Simulation summary

LDA run on O1 Sc6 Sn2(111) surface in Fm-3m, 5.1 Å film finished: work function = 3.42 eV
PET-OMat-S (machine-learned potential) run on Ga2 Hf1 Zn1 in P4/mmm finished: Hill-averaged shear modulus GH = 53.95 GPa, Young's modulus (Voigt–Reuss–Hill average) = 136.9 GPa, C11 = 168.1 GPa, C12 = 59.85 GPa, C13 = 62.34 GPa, C33 = 182.9 GPa
HSE run on Co2 Hf3 Zr1 in Pmc21 finished: N(E) within ~0.4 eV of EF = 0.529 states/eV per atom
HSE run on Al1 N4 Sc3(010) surface in Pmmn, 11.1 Å film finished: valence band maximum below the vacuum level = 4.29 eV
GGA-PBEsol run on Ag1 Cd2 Cu1 Ti8 in Pmm2 finished: bulk modulus B = 116 GPa
GGA-PBEsol run on Mn2Fe2PdNi in Amm2 (remark: doubtful) finished: calculated energy band gap = 0.00 eV
PET-OMAD-S (machine-learned potential) run on Cu1 Hf1 Zn1 in P-62m finished: bulk modulus B = 128 GPa
r2SCAN+SOC run on Ba2O in P4/nmm, (100) surface, 5.1 Å film finished: N(E) within ~0.2 eV of EF = 1.086 states/eV per atom
r²SCAN run on TaRuSi in Pnma, neutral Ru-on-Ta antisite, 24-atom cell, from the pure elements finished: formation energy = 0.84 eV
r²SCAN run on Mn2AlO6 in P-31m, (10-10) surface, 12.2 Å film finished: work function = 6.38 eV
GGA-PBEsol run on Cl3 Cr1 Cs2 I3 In1 in Fmm2 finished: formation energy per atom = -1.26 eV atom⁻¹
BLYP run on Al3 Cu2 Rh1 Sc1 Zr2 in Amm2 (remark: doubtful: the average over energy may be far from the value at the Fermi level itself, and can even change the other way) finished: N(E) within ~0.4 eV of EF = 0.799 states/eV per atom